Calculated properties

the decomposition of surface-bound MoOCl3 to surface-bound MoOCl2 and Cl on Mo(110) with 10.7 coadsorbed CO per nm² (1.12 nm² cell) was studied in harmonic transition-state theory on r²SCAN+rVV10//rev-vdW-DF2 (remark: the same calculation in rev-vdW-DF2 missed its lab check on clean surfaces' barriers; an adsorbed state may be short-lived; it may split as it lands; the saddle has no imaginary mode on a rigid slab; may be too fast, as any rise to the separated fragments isn't counted), where its log₁₀ of the forward rate constant kf (s⁻¹) at 200 °C equals 13.0, its log₁₀ of the forward rate constant kf (s⁻¹) at 300 °C equals 13.1 and its log₁₀ of the forward rate constant kf (s⁻¹) at 400 °C equals 13.1.

the reaction Al(CH3CH(CH2)CH3)3I* → Al(CH3CH(CH2)CH3)2I* + CH3CH(CH2)CH3* on Al/Cu-terminated θ-CuAl2(101) was studied in harmonic transition-state theory on rev-vdW-DF2 (remark: this method missed its lab check on barriers; an earlier saddle may be higher; only an estimate, as no saddle converged), where its log₁₀ of the forward rate constant kf (s⁻¹) at 200 °C equals 8.7, its log₁₀ of the forward rate constant kf (s⁻¹) at 300 °C equals 9.3, its log₁₀ of the forward rate constant kf (s⁻¹) at 400 °C equals 9.8 and its log10 of the reverse rate constant in s⁻¹ at 300 °C, per site at unit coverages equals 3.8.

Within harmonic transition-state theory on RPBE//rev-vdW-DF2, CCHCHCCHC* → CCHCHC* + CHC* on CO-precovered Rh(111) (4.0 CO/nm²) (1.01 nm² cell) is found to have a log₁₀ of the forward rate constant kf (s⁻¹) at 200 °C of -0.9, a log₁₀ of the forward rate constant kf (s⁻¹) at 300 °C of 1.7, a log₁₀ of the forward rate constant kf (s⁻¹) at 400 °C of 3.5 and a log10 of the reverse rate constant in s⁻¹ at 300 °C, per site at unit coverages of 3.1.

loss of one O atom from adsorbed CH3CCHC(CH3)O to the surface, forming CH3CCHCCH3* and O*, on Al-terminated NiAl(100) was studied in harmonic transition-state theory on optB88-vdW//rev-vdW-DF2 (remark: the same calculation in rev-vdW-DF2 missed its lab check on barriers; a lower path, on which other bonds change too, may exist), where its log₁₀ of the forward rate constant kf (s⁻¹) at 200 °C equals 10.0, its log₁₀ of the forward rate constant kf (s⁻¹) at 300 °C equals 10.5, its log₁₀ of the forward rate constant kf (s⁻¹) at 400 °C equals 10.9 and its log10 of the reverse rate constant in s⁻¹ at 300 °C, per site at unit coverages equals -2.7.

Within harmonic transition-state theory on optB88-vdW//rev-vdW-DF2, SiF3CH3(ads) → CH3(ads) + SiF3(ads) on mixed-terminated (Co/Si) CoSi2(110) (remark: the same calculation in rev-vdW-DF2 missed its lab check on barriers; DFT didn't follow the whole path) is found to have a log₁₀ of the forward rate constant kf (s⁻¹) at 200 °C of 0.2, a log₁₀ of the forward rate constant kf (s⁻¹) at 300 °C of 2.2, a log₁₀ of the forward rate constant kf (s⁻¹) at 400 °C of 3.5, a log10 of the reverse rate constant in s⁻¹ at 300 °C, per site at unit coverages of 0.8 and a log10 of the reaction probability per gas-surface collision at 300 °C of -10.2.

Within harmonic transition-state theory on r²SCAN+rVV10//rev-vdW-DF2, the reaction Ir(hfac)(CO)2* → Ir(CF3C(O)CC(CF3)O)(CO)2* + H* on Ir(211) precovered with 7.7 CO per nm² (1.82 nm² cell, hfac: hexafluoroacetylacetonate) (remark: the same calculation in rev-vdW-DF2 missed its lab check on clean surfaces' barriers; it may split as it lands; may be too fast, as any rise to the separated fragments isn't counted) is found to have a log₁₀ of the forward rate constant kf (s⁻¹) at 200 °C of -0.3, a log₁₀ of the forward rate constant kf (s⁻¹) at 300 °C of 2.1 and a log₁₀ of the forward rate constant kf (s⁻¹) at 400 °C of 3.8.

Within harmonic transition-state theory on RPBE//rev-vdW-DF2, the reaction Ru(C2H5)Cp(CO)* → Ru(C2H5)(CO)* + (Cp)* on Ru(10-15) (remark: an adsorbate's ring lies on the surface, and has nearly left its metal; the barrier may be too low, as DFT didn't follow the whole path; the barrier may be far too high, as the path may not begin at the reactant's lowest pose) is found to have a log₁₀ of the forward rate constant kf (s⁻¹) at 200 °C of 9.4, a log₁₀ of the forward rate constant kf (s⁻¹) at 300 °C of 10.0 and a log₁₀ of the forward rate constant kf (s⁻¹) at 400 °C of 10.4.

the fragmentation of surface-bound Ti(cyclo[CCHCHCHCH]) into Ti and cyclo[CCHCHCHCH] adsorbates on the (0001) face of Ti5Si3 (Si/Ti-terminated) was studied in harmonic transition-state theory on rev-vdW-DF2 (remark: this method missed its lab check on barriers; the program warned about an electronic state; the saddle has no imaginary mode on a rigid slab), where its log₁₀ of the forward rate constant kf (s⁻¹) at 200 °C equals 4.6, its log₁₀ of the forward rate constant kf (s⁻¹) at 300 °C equals 6.0, its log₁₀ of the forward rate constant kf (s⁻¹) at 400 °C equals 6.9 and its log10 of the reverse rate constant in s⁻¹ at 300 °C, per site at unit coverages equals 8.7.